{"compound": "α-cristobalite SiO2(101) with 4.9 single silanols per nm²", "system": "band of the bend of CH bonded to two C and Hf (the highest in wavenumber of 4 such; 2 modes per cell) at the reacting site after the step O-H* + Hf(MeCp)2Me(OMe) → O-Hf(MeCp)2Me* + MeOH, 1.6 nm² cell", "method": "r2SCAN+rVV10", "remark": "such values missed their lab check in r2SCAN+rVV10; the product may have lower forms", "ν̃_harm of the band's lowest-wavenumber component [cm⁻¹]": 1255, "position of the band's highest-lying mode in the harmonic approximation [cm⁻¹]": 1259}